With HSE06, we obtain for the complex formed by a Si atom occupying a Hf lattice site and a C atom occupying an O lattice site in HfO2 (space group Pca2_1, no. 29) (charge -1, spin 1/2, on the O site with 4 Hf at a mean 2.18 Å, about C1 symmetry, nucleus: Hf with 6 O at 2.04 to 2.25 Å and 1 C at 2.32 Å, 2.32 Å from the atom with the most spin) (remark: this charge is never the stable one; the electron may be partly the host's own; the isotropic part lacks core polarization) an A_iso(¹⁷⁷Hf) of 38.2 MHz and a dipolar ¹⁷⁷Hf hyperfine coupling constant T (A∥ = a_iso + 2T) of 5.64 MHz.